Calculated properties

- sapphire (aluminium oxide), Ge–C defect pair (Ge$_\text{Al}$–C$_\text{O}$), charge 0, spin 1/2, about C1 symmetry, nucleus: O with 3 Al at 1.87 to 1.99 Å and 1 Ge at 2.03 Å, 2.76 Å from the atom with the most spin: hybrid DFT (HSE06) principal component of A(¹⁷O) with the smallest absolute value -3.53 MHz, ¹⁷O principal hyperfine coupling constant (middle by magnitude) -3.79 MHz, ¹⁷O HFC principal value A$_{ii}$ (greatest in magnitude) -14.1 MHz, core spin-polarisation contribution to A$_{iso}$(¹⁷O) 2.43 MHz
- gaseous RuF(CO)3, name: tricarbonylfluororuthenium: binary-encounter-Bethe (BEB) theory on G0W0 levels//ωB97X-D3(BJ) (remark: not checked against measurements) 10 eV total electron ionisation (EI) cross-section 0.0766 Å², 12 eV total electron ionisation (EI) cross-section 0.658 Å², 15 eV total electron ionisation (EI) cross-section 1.85 Å², 20 eV total electron ionisation (EI) cross-section 4.51 Å², 30 eV total electron ionisation (EI) cross-section 9.31 Å², 50 eV total electron ionisation (EI) cross-section 13.8 Å²
- β-gallia (C2/m), C–Be defect pair (C$_\text{O}$–Be$_\text{Ga}$), charge +1, at a 4-fold site of Ga, 4-fold site of Ga and a 3-fold site of O, C1 symmetry, local vibrational mode: the 3rd highest of 3, shared by the defect's Be and C: DFT (r2SCAN) fraction of the mode's kinetic energy localized on the defect's Be atom 0.59, fraction of the mode's kinetic energy localized on the defect's C atom 0.20, normalized kinetic energy distribution (KED) weight in the mode for a neighboring O atom 1.55 Å away from the defect's Be 0.12, normalized kinetic energy distribution (KED) weight in the mode for a neighboring O atom 1.51 Å away from the defect's Be 0.05
- gaseous WO2(OtBu)2, name: bis(tert-butoxo)dioxotungsten: ωB97X-D3(BJ) Hirshfeld charge on W 0.85 e, q$_{Hirshfeld}$ of each terminal O on the central W -0.37 e, Hirshfeld charge on each tert-butoxo ligand -0.06 e
- rhodium (100) surface with adsorbed PF$_3$, 1.16 nm² surface supercell: rev-vdW-DF2 WF at 3.4 per nm² 5.74 eV, average Bader charge per adsorbate at a coverage of 3.4 nm⁻² 0.07 e, WF at 4.3 per nm² 5.78 eV, average Bader charge per adsorbate at a coverage of 4.3 nm⁻² 0.06 e, WF at 5.2 per nm² 5.79 eV, average Bader charge per adsorbate at a coverage of 5.2 nm⁻² 0.06 e
- a-GaZnO (Ga:Zn = 5:1), Ga atom (neighbours O at 1.85, 1.86 and 1.89 Å; H at 2.10 Å; nearest metal Ga at 2.70 Å; 1.72 Å from the defect) with the most spin in its sphere at an O vacancy holding one H (charge 0; as H on metal; the missing O was bonded to 3 Ga; nearest metals Ga at 1.6 Å, Ga at 1.7 Å, Ga at 2.3 Å, Ga at 3.3 Å and Ga at 3.4 Å): LAK on r2SCAN geometries (remark: a learned potential made the glass; this form is never the stable one in HSE06) N$_s$↑ − N$_s$↓ in the atom's PAW sphere 0.134 electrons, atomic p spin population (PAW sphere) 0.104 electrons, spin-up minus spin-down d occupation in the atom's PAW sphere 0.002 electrons
- AlIr (Pm$\bar{3}$m), vacancy-mediated Hf diffusion, substitutional on the Al site, paired with V_Al: optB86b-vdW on r2SCAN geometries (remark: not checked against measurements) E$_b$(solute–vacancy), with E$_b$ > 0 for attraction 0.12 eV
- Mo(110) (clean), band of the symmetric Si-C stretch of CH3 bonded to Mo and Si (one mode per cell) at the reacting site before the step Cl* + SiMe3* → SiMe3Cl (earlier: SiMe3Cl dissociates at its bond to Cl), 1.1 nm² supercell: rev-vdW-DF2 (remark: such values missed their lab check in r2SCAN+rVV10) harmonic wavenumber 574 cm⁻¹
- a-GaZnO (Ga:Zn = 2:1), O atom (of a hydroxyl; neighbours Ga at 1.89 Å (which has 5 O), Zn at 1.95 Å (4 O); H at 0.968 Å; 0.97 Å from the defect) at interstitial H (charge +1; as a hydroxyl; nearest metals Zn at 2.4 Å, Ga at 2.4 Å, Ga at 2.6 Å, Zn at 2.6 Å and Ga at 2.8 Å): r2SCAN ΔSCF (remark: a learned potential made the glass; includes a lasting rearrangement of the glass; without the cell's charged background, about 0.2 eV higher per unit of positive charge) O 1s chemical shift in binding energy, referenced to the average of all O sites in the defect-free film 0.95 eV
- reconstructed m-HfO$_2$(001) (initially bare) with 5.7 per nm² of O→2 Cl substitutions, recoil ejection of HfCl4 from the surface, kick along the outward normal to the entire HfCl$_4$ group with the ligands it shares with neighbours, 1 Hf–O and 2 Cl–Hf surface bonds, Hf 1.98 Å beneath the top atom, cell area 1.06 nm², 0 K: DFT (r2SCAN) bond length d_Hf–O to the substrate before the impulse 2.01 Å, mean d_Cl-Hf to the surface prior to the kick 2.69 Å, mean Hf–Cl bond distance within the group prior to the kick 2.40 Å, Q$_{Bader}$(group) before recoil -0.01 e, q$_{Bader}$ of the kicked Hf (before the kick) 2.40 e, mean Bader charge on the bonded Hf neighbors before the kick 2.58 e
- SiH$_2$F$_2$ on the Si-terminated (110) surface of Mo$_5$Si$_3$: r2SCAN+rVV10//rev-vdW-DF2 (remark: the same calculation in rev-vdW-DF2 missed its lab check on binding energies) harmonic ΔG$_{ads}$ at 200 °C, 10 Pa -0.16 eV, harmonic ΔG$_{ads}$ at 300 °C, 10 Pa 0.10 eV, harmonic ΔG$_{ads}$ at 400 °C, 10 Pa 0.34 eV
- amorphous 1:3:6 indium-gallium-zinc oxide, O atom (bonded to 1 In, 1 Ga and 1 Zn; 2.95 Å from the defect) at an O vacancy holding two H (charge 0; as two H on metals; the missing O was bonded to 3 In and 1 Zn; nearest metals Zn at 2.3 Å, In at 2.3 Å, In at 2.4 Å, In at 2.5 Å and In at 3.0 Å): DFT (r2SCAN) (remark: not checked against measurements; a learned potential made the glass; with the core hole its sign may differ) initial-state O 1s binding energy relative to the average for oxygen in the defect-free film -0.46 eV, ΔE$_B$(O 1s, initial state) with respect to the same site in the defect-free cell 0.04 eV
- amorphous 2:1:3 indium-gallium-zinc oxide, O atom (neighbours Ga at 1.84 Å (which has 4 O), Zn at 2.01 Å (3 O), Zn at 2.07 Å (4 O), In at 2.23 Å (6 O); 2.29 Å from the defect) at an O vacancy (charge +2; the missing O was bonded to 1 Ga and 2 Zn; nearest metals Zn at 2.0 Å, Ga at 2.4 Å, Zn at 2.7 Å, Zn at 2.8 Å and Ga at 3.3 Å): HSE06 on r2SCAN geometries (remark: such values missed their lab check; a learned potential made the glass; includes a lasting rearrangement of the glass) electric quadrupole coupling constant C_Q of the O-17 nucleus -2.72 MHz, η (EFG) 0.33
- rupture of the Si–N linkage upon HF$_2$⁻ attack on Si(OH)$_3$–NHSiH$_3$ (a molecular model of silicon nitride) in aqueous media, no extra explicit H2O, [etchant] = 1 M, associative mechanism: ωB97M-V/C-PCM//B3LYP-D4 (remark: this method missed its lab check; with so few waters the separated reactants lie too high, so the etchant seems too reactive) ΔG(separated reactants → product complex) at 25 °C -39.1 kJ/mol
- reaction Ru(tmm)(CO)3* → Ru(CH2C(CH)CH2)(CO)3* + H* on Al-terminated RuAl(100) precovered with 22.3 Ru per nm², 1.61 nm² cell, tmm: trimethylenemethane: harmonic transition-state theory on rev-vdW-DF2 (remark: this method missed its lab check on clean surfaces' barriers; the program warned about an electronic state; the search may have missed a lower arrangement of the layer; may be too fast, as any rise to the separated fragments isn't counted) log10 of the fraction of gas-phase collisions with the surface that lead to reaction at 300 °C 0.0
- Si(110):H (1 H per top Si), etch step (*Si)(*SiH)2Si(NH2) + HF(g) → (*Si)(*SiH)SiF(NH2) + *SiH2 (HF breaking the Si-Si chain bond), 1.25 nm² supercell: HSE06-D3(BJ)//r2SCAN+rVV10 with a ωB97M-V cluster correction (remark: not checked against measurements) pre-reaction adsorption energy (negative = favorable) -0.47 eV, reaction energy ΔE$_r$ (product relative to isolated reactants) -0.19 eV
- NH$_2$/NH-terminated β-Si$_3$N$_4$(0001) with 6.0 NH$_2$ nm⁻² and 6.0 NH nm⁻², F atom (bonded to Cl; accepting an H bond from N; one of 3 alike) of intact adsorbed ClF3, surface coverage 0.67 nm⁻²: r2SCAN ΔSCF on r2SCAN+rVV10 geometries (remark: not checked against measurements; at best metastable, as a reacted form is lower; less sure, as electrons probably drifted into a level that the hole pulls down) F 1s binding energy shift with respect to the mean F bonded to Cl in the free ClF$_3$ molecule (3 atoms) -5.15 eV, screening-induced part of the F 1s core-level shift relative to the average of 3 F atoms bonded to Cl in free ClF$_3$ molecules -1.93 eV
- rhombohedral yttrium oxyfluoride, Y-site Ba (Ba$_\text{Y}$): DFT (r2SCAN) Bader charge on Ba for defect charge state q = +1 1.61 e, Bader charge on Ba for defect charge state q = -1 1.58 e
- reaction MoF$_6$(g) + Si$_2$Cl$_6$(g) → Mo(SiCl$_3$)F$_5$(g) + SiCl$_3$F(g): PBE0-D3(BJ)//ωB97X-D3(BJ) (remark: not checked against measurements) ΔH$_{rxn}$ at 298 K -42.3 kJ/mol
- bare InP(110) surface, neutral Se atom on P's site, surface cell area 1.47 nm²: r2SCAN+rVV10 (remark: this method missed its lab check) ΔE$_{seg}$(L6→L1, the top layer), negative for favourable segregation -1.12 eV, 6th-to-2nd-layer segregation energy, negative when segregation is favoured -0.53 eV, segregation energy from the 6th to the 3rd atomic layer, negative if favorable -0.37 eV, layer-6-to-layer-4 segregation energy, negative values favour segregation -0.24 eV
- HfN (Fm-3m), free-standing 0.6 nm diameter [110] nanowire, 8 atoms per repeat, as Hf4N4: DFT (r2SCAN) (remark: this method missed its lab check on elements' work functions; magnetic here, unlike the bulk, perhaps spuriously) electron work function 3.37 eV
- α-In$_2$Se$_3$-type Ga$_2$S$_2$Se monolayer ordered S-Ga-S-Ga-Se upward, AbCaB phase, octahedral–octahedral, middle anion central, in-plane lattice held at the polar value, zero at the polar form with the fourfold cation beneath: DFT (r2SCAN) (remark: not checked against measurements) ΔE relative to the polar phase 587.08 meV per 5-atom cell
- the aqueous oxidation of the Si-Si bond of Si(OH)F-Si on an edge of a ten-atom cage cut from silicon and capped with H, as on a (100) face (a cluster model of silicon) by H2O2 with HCl, 3 further explicit waters, etchant at 1 mol/L, its parts already together, multistep oxidation: r2SCAN-D4/SMD//B3LYP-D4 (remark: this method missed its lab check; in ωB97M-V/SMD it lies below a neighboring minimum, so is no barrier from that side) G(TS1) − ΣG(isolated reactants) at 25 °C (Si–O bond formation and 2 H transfers) 42.1 kJ/mol
- aqueous [Au(C2HO4)(H2O)], linear, singlet, ligand bound by 1 carboxyl O, protonated at carboxyl O; ligand, in any protonation state: oxalate: B3LYP-D4/C-PCM with no outer waters gold–carboxyl oxygen bond length 2.031 Å, Au–OH₂ distance 2.081 Å
- gallium(III) nitride (F$\bar{4}$3m), tensile loading in the [100] direction, uniaxial stress state: DFT (r2SCAN) (remark: past the first instability in r2SCAN) tensile Cauchy stress σ at a strain of 35% 72.8 GPa, tensile Cauchy stress σ at a strain of 37.5% 74.7 GPa, tensile Cauchy stress σ at a strain of 40% 75.7 GPa, tensile Cauchy stress σ at a strain of 42.5% 76.0 GPa, tensile Cauchy stress σ at a strain of 45% 75.1 GPa, tensile Cauchy stress σ at a strain of 47.5% 73.6 GPa
- α-cristobalite SiO$_2$(101) with a single-silanol density of 4.9 nm⁻², reaction O-H* + AlH3(NMe3) → O-AlH2(NMe3)* + H2 (first ligand exchange), 1.63 nm² surface cell: transition-state theory on HSE06-D3(BJ)//r2SCAN+rVV10 with a ωB97M-V cluster correction (remark: r2SCAN+rVV10 missed its lab check on barriers; this method's largest rise lies between other states) base-10 log of the elementary-step rate constant, in s⁻¹, from the adsorbed initial state at 300 °C 8.4, base-10 log of the elementary-step rate constant, in s⁻¹, from the adsorbed initial state at 400 °C 8.9
- Hf$_{0.5}$Zr$_{0.5}$O$_2$/SiO$_2$ (IL)/Si(001), Hf atom (bonded to 5 O at 2.00 to 2.11 Å; 2.1 Å from the defect's centre; 3.8 Å into the amorphous Hf0.5Zr0.5O2 from the SiO2/Hf0.5Zr0.5O2 interface nearest the channel's lower face) at an O vacancy (charge 0; 2.8 Å into the amorphous Hf0.5Zr0.5O2 from the SiO2/Hf0.5Zr0.5O2 interface nearest the channel's lower face) in a stack: HSE06 ΔSCF (remark: atoms' shifts narrowly missed their lab check; one small model of the interface; without the defect, a final state kept from drawing electrons into an empty level; a final state kept from drawing electrons into an empty level; the frozen core made Hf's shifts 21% too large in test molecules) Hf 4f binding energy shift with respect to the same atom without the defect -0.41 eV
- free-standing rutile (P42/mnm) GeO$_2$(110) slab with 6 cation layers, bare 2×1 supercell of 36 Å² with 1 Hf substituting for Ge, dopants in cation layer 2 from the surface: PBEsol on r2SCAN+rVV10 geometries (remark: the same calculation in r2SCAN+rVV10 missed its lab check) segregation energy from the film's middle (negative if favorable) -0.167 eV per Hf
- bare (101) facet of anatase-phase TiO$_2$, band of the antisymmetric Mo-O stretch of O bonded to Mo and Ti (one mode per cell) at the reacting site after the step MoO2Cl* → MoO2* + Cl* (earlier: MoO2Cl2 dissociates at its bond to Cl), 1.2 nm² supercell: DFT-PBEsol (remark: the product may have lower forms) avg. bond length (stretching bonds) 1.802 Å
- amorphous 5:1:3 indium-gallium-zinc oxide, Zn atom (bonded to 5 O; 3.35 Å from the defect) at an O vacancy (charge 0; the missing O was bonded to 1 In, 1 Ga and 1 Zn; nearest metals Ga at 1.4 Å, Zn at 1.6 Å, In at 2.1 Å, Zn at 3.3 Å and Zn at 3.4 Å): LAK on r2SCAN geometries (remark: such values missed their lab check; a learned potential made the glass) QCC C_Q for Zn-67 13.8 MHz
- gas-phase abstraction Rh(EtCp)(cod) + CH3 → Rh(cyclo[C(CH2CH2)CHCHCHCH])(cod) + CH4, cod: 1,5-cyclooctadiene: transition-state theory with Eckart tunneling on ωB97M-V//ωB97X-D3(BJ) (remark: not checked against measurements) log10(k$_∞$/cm³ molecule⁻¹ s⁻¹) at 100 °C -20.3, log10(k$_∞$/cm³ molecule⁻¹ s⁻¹) at 200 °C -19.1, log10(k$_∞$/cm³ molecule⁻¹ s⁻¹) at 300 °C -18.2, log10(k$_∞$/cm³ molecule⁻¹ s⁻¹) at 400 °C -17.5
- isolated Cu adatom on Al(111) with 25% In in the top layer: r2SCAN+rVV10 (remark: the adatom is metastable, as it's lower once it enters or rearranges the surface; the added element's arrangement is assumed) adatom–Al bond length (shortest) at the most stable site 2.39 Å, perpendicular height over the clean surface's highest atom, in the most favorable site 0.42 Å, Bader charge at the lowest-energy site -1.33 e, abs(μ$_{spin}$) on the adatom (Hirshfeld, lowest site) 0.00 μB